Simulation summary

* Ti$_{5}$V$_{7}$ (P$\bar{3}$m1, No. 164), (10$\bar{1}$0)-oriented surface, 4.3 Å slab: PBEsol work function 4.0 eV
* Pb2CdS2Se (P1): HISS calculated smallest direct gap 1.863 eV, hole mass (harmonic mean over directions) 0.444 m_e
* RbK4F5 (C2/m): r²SCAN (remark: doubtful) hole mass (harmonic mean over directions) 2.929 m_e
* ZrSnSSe$_{3}$ (P1, No. 1): HSE06+D3(BJ) volume 24 Å³ per atom
* AgCuSn (F$\bar{4}$3m, No. 216), (110)-oriented surface, 4.3 Å slab: r²SCAN work function 4.3 eV
* Ba$_{3}$Ca (Fm$\bar{3}$m, No. 225), neutral interstitial Ca (Ca$_{i}$), 32-site supercell: PBEsol density of states within about 0.4 eV of the Fermi level 1.528 states/eV per atom
* TaNi6Ga (P4/mmm), Nb substituting for Ta, 1 in 4: HSE06 substitution energy 0.4 eV
* HfNi9Si2 (P4/mmm), neutral Ni vacancy (site 2 of 4), 48-atom cell, from the pure elements: MS-B86bl (remark: doubtful: it includes the strain energy of another functional's geometry) formation energy 1.8 eV
* Rb$_{2}$CaZn$_{2}$Se$_{4}$ (C2/m, No. 12): PBEsol+D3(BJ) (remark: doubtful) hole mass (harmonic mean over directions) 0.800 m_e
* dreyerite (BiVO$_{4}$), (100)-oriented surface, 3.7 Å slab: HISS+SOC calculated band gap 4.8 eV
* V$_{4}$Au$_{2}$CN (P$\bar{3}$m1, No. 164): r²SCAN density of states within about 0.4 eV of the Fermi level 0.656 states/eV per atom
* BaTiBi$_{3}$ (P6$_{3}$/mmc, No. 194), (10$\bar{1}$0)-oriented surface, 13.0 Å slab: r²SCAN mean distance to the nearest neighbour 3.017 Å, distance between the film's outermost nuclei 11.22 Å, shortest distance between two atoms 2.849 Å
* Cu2ZnSnSe4 (I-42m), W substituting for Cu, 1 in 8: r²SCAN lattice constant a 5.749 Å, lattice constant c 11.49 Å, mean distance from the doped site to its 4 nearest neighbours 2.412 Å, change in volume per atom 2.677 %
* scheelite-type ZrGeO$_{4}$, Ni-for-Ge substitution (Ni$_{Ge}$), 1/4 substitution: r2SCAN+rVV10 net spin moment of the cell 4 μB, largest spin moment on one atom 2.093 μB
* ZrSnPtS$_{6}$ (P3m1, No. 156), Ta-for-Zr substitution (Ta$_{Zr}$), 1/4 substitution: HSE06+D3(BJ) (remark: doubtful: it includes the strain energy of another functional's geometry) substitution energy 2.1 eV
* SnSi$_{2}$Ge$_{3}$ (Cc, No. 9), neutral interstitial Sn (Sn$_{i}$), 36-atom simulation cell, with respect to the elemental phases: PBEsol (remark: doubtful) formation energy 3.3 eV
* ScZr2In3 (Cmmm), (010) surface, 13.3 Å film: r²SCAN density of states within about 0.2 eV of the Fermi level 1.023 states/eV per atom
* Ge$_{3}$Si$_{5}$ (I$\bar{4}$2m, No. 121), P-for-Ge substitution (P$_{Ge}$) (site 1 of 2), 1/12 substitution: GFN1-xTB (tight binding) calculated widest gap near the Fermi level 0.354 eV, calculated gap between filled and empty levels 0.000 eV
* SiSTe (P2$_{1}$/c, No. 14): PET-OMat-S+D3(BJ) (machine-learned potential) formation energy -0.4 eV per atom
* Rb$_{2}$PdSe$_{2}$ (Immm, No. 71), (100)-oriented surface, 3.8 Å slab: LDA (remark: doubtful: it includes the strain energy of another functional's geometry) surface energy 0.7 J/m²
* Fe$_{2}$Pt$_{3}$ (Fdd2, No. 43), (010)-oriented surface, 9.7 Å slab: HSE06 (remark: doubtful: the cells may differ in a second way, such as a distortion that only some of them made, so their differences needn't come from the stated change) net magnetic moment 1.6 μB per atom
* Hg$_{7}$ZnSe$_{3}$Te$_{5}$ (Cm, No. 8), neutral Hg vacancy defect (v$_{Hg}$) (site 2 of 7), 48-site supercell: HSE06 calculated gap between filled and empty levels 0.000 eV
* Ti6Ni2N (C2/m), (100) surface, 15.1 Å film: PBEsol work function 4.6 eV
* MnIr4 (I4/m), (001) surface, 5.7 Å film: HSE06 (remark: not the ground state) work function 5.2 eV
* 2H-VSe2 (P63/mmc), sheet, 1 layer: rVV10 cleavage energy 0.4 J/m²
* K$_{2}$PdF$_{4}$ (P4/mmm, No. 123), O-for-F substitution (O$_{F}$), 1/16 substitution: PBEsol substitution energy 2.6 eV
* Sn$_{3}$Te$_{2}$S$_{2}$ (P$\bar{1}$, No. 2), Bi-for-Te substitution (Bi$_{Te}$), 1/10 substitution: r²SCAN density of states within about 0.4 eV of the Fermi level 0.336 states/eV per atom
* Au$_{8}$Sn (I4/mmm, No. 139): PET-OMat-S (machine-learned potential) (remark: without LO-TO splitting) highest zone-center phonon frequency 118 cm⁻¹
* Ti2MoFe (P4/mmm), (110) surface, 6.4 Å film: PBEsol work function 4.5 eV
* RbCaBrI$_{2}$ (P2$_{1}$/m, No. 11), (010)-oriented surface, 4.6 Å slab: HSE06 surface energy 0.1 J/m²
* HfU3N4 (Pm-3m): r²SCAN net magnetic moment 0.4 μB per atom
* AsSeCl (P3m1, No. 156), sheet, 1L nanosheet: mTASK mean electron effective mass 0.25 electron masses